Computed values

- a free-standing (001) film of 6 cation layers cut from tetragonal (P42/nmc) Hf0.5Zr0.5O2, indexed on a 3.6 × 3.6 × 5.2 Å cell, Hf and Zr in alternate planes, with 4 H2O taken up on each face per 26 Å² cell: r²SCAN on r²SCAN+rVV10 geometries (remark: the same calculation in r2SCAN+rVV10 missed its lab check; the bare film is only metastable; it may have no barrier to the lower form; only metastable) adsorption energy per H2O relative to the bare film (negative if favorable) -0.884 eV
- PtAl [P213], free-standing 1.22 nm thick (100) film, 10 atomic layers, both faces Al/Pt-terminated and cut 0.92 Å above the next Al/Pt layer, with 4.2 H atoms/nm² adsorbed in an ordered layer on the top face, 300 K, current along the more conductive in-plane <100> axis: RPBE on rescaled r²SCAN geometries (remark: not checked against measurements) ballistic electrical conductance per unit transverse length 5.00 G₀/nm, Sharvin conductance per unit cross section G_Sh/A 0.314 ×10¹⁵ S/m², ratio of ballistic conductance per cross-sectional area to that of the bulk 1.35, conductivity relative to bulk at the same constant relaxation time 1.33, ballistic conductance relative to the clean film along the same crystal direction 0.980
- monoclinic HfO2 [P21/c], La on Hf's site next to interstitial Cu, net spin 0 μB at charge +2 and 1 μB at charge +1, in a metastable form at charge +1: HISS (remark: this method missed its lab check) (+2/+1) charge transition level above the VBM 1.27 eV, (+2/+1) charge transition level below the CBM 5.31 eV
- the gas-phase oxidative addition CuCp + CH4 → CuH(CH3)Cp: PBE0-D3(BJ) on a saddle from the learned potential OrbMol-v2 (remark: not checked against measurements; DFT didn't confirm this saddle) triplet transition-state electronic energy versus separated reactants 284.2 kJ/mol
- a-GaZnO (Ga:Zn = 1:2), O atom (neighbours Ga at 1.89 Å (which has 3 O), Zn at 1.91 Å (4 O), Zn at 2.01 Å (4 O); 3.41 Å from the defect) at an O vacancy holding one H (charge -1; as H on metal; the missing O was bonded to 1 Ga and 3 Zn; nearest metals Ga at 1.7 Å, Zn at 1.9 Å, Zn at 2.1 Å, Zn at 2.3 Å and Ga at 3.5 Å): LAK on r²SCAN geometries (remark: such values missed their lab check; a learned potential made the glass; metals trap two of the electrons, and in HSE06 such forms are almost never as stable as charge +1) ¹⁷O NMR quadrupolar coupling parameter C_Q 3.98 MHz, electric-field-gradient (EFG) asymmetry η 0.80
- Ir(C2H4)2Cp adsorbed on Ir(211): detailed balance with unit sticking on RPBE//rev-vdW-DF2 (remark: the same calculation in rev-vdW-DF2 missed its lab check on binding energies; an adsorbate's ring lies on the surface, and has nearly left its metal; some starts fell apart, so it may be short-lived) log10 of the thermal desorption rate constant k_des in s⁻¹ at 200 °C -7.2, log10 of the thermal desorption rate constant k_des in s⁻¹ at 300 °C -2.7, log10 of the thermal desorption rate constant k_des in s⁻¹ at 400 °C 0.4
- θ-Al2O3 [C2/m], complex of a H interstitial and Hf replacing Al, charge 0, Cs symmetry, local vibrational mode: the 3rd highest of 3: HSE06 at r²SCAN's lattice harmonic mode frequency ω (100-site supercell, Brillouin zone sampled at one point) 1344 cm^-1
- amorphous Al2O3 on amorphous InGaZn4O7, Al atom (bonded to 3 O at 1.72 to 1.82 Å and 1 N at 1.90 Å; bonded to the added N; 0.6 Å into the amorphous InGaZn4O7 from the interface) at an O vacancy with added N (charge -1; 0.9 Å into the amorphous InGaZn4O7 from the interface) in a stack: PBEsol ΔSCF on HSE06 geometries (remark: atoms' shifts narrowly missed their lab check; one small model of the interface; the frozen core made Al's shifts 12% off in test molecules) Al 2p core-level shift relative to the same atom in the defect-free structure -0.89 eV, Al 2p binding-energy shift excluding final-state screening, vs. the same atom with no defect -0.80 eV, ΔE_B^final(Al 2p), screening term only, vs. the same atom without the defect -0.09 eV
- NH3* → NH2* + H* on Rh(111) precovered with 9.9 CO/nm², slab area 1.01 × 10⁻¹⁴ cm² per cell: rev-vdW-DF2 N-H separation at the saddle point for the dissociating bond 1.74 Å, imaginary frequency of the transition state (magnitude, rigid slab) 880 cm^-1, Q_ads^TS (Bader, net) -0.04 e, zero-point energy correction to the forward activation energy -0.29 eV
- SeZn [F-43m], under (111)[1-10] shear, all other stress components relaxed: DFT-r2SCAN relative volume change at 21% shear strain -1.3 %, relative volume change at 24.5% shear strain -1.8 %, relative volume change at 28% shear strain -2.5 %, relative volume change at 31.5% shear strain -3.2 %, relative volume change at 35% shear strain -4.0 %, relative volume change at 38.5% shear strain -4.8 %
- Ni2Si [Pnma], Rh impurity, chemical-potential range limited by precipitation of the pure elements or by vacancies forming spontaneously, without other compounds as competing phases: DFT-r2SCAN (remark: this method missed its lab check) equilibrium E_a for Ni-vacancy-assisted diffusion from the ground-state site, Ni-rich 2.30 eV, Si-rich equilibrium activation enthalpy of diffusion via V_Ni, with its most stable site as the zero of energy 1.51 eV
- (101) surface of α-cristobalite SiO2 with a single-silanol density of 4.9 nm⁻², surface O atom (bonded to Si, and to Mg of the adsorbate; 0.3 Å below the adsorbate-free surface's top heavy atom) beside the adsorbed product of the step O-Mg(C5H5)* + O3 → O-Mg(C5H5O3)* (earlier: MgCp2 binds at O-H and loses Cp as CpH), adsorbate coverage of 0.61 per nm²: r²SCAN on r²SCAN+rVV10 geometries (remark: the product may have lower forms) ground-state q_Bader(O) -1.60 e, Bader charge of O with the core hole (hole charge included) -0.87 e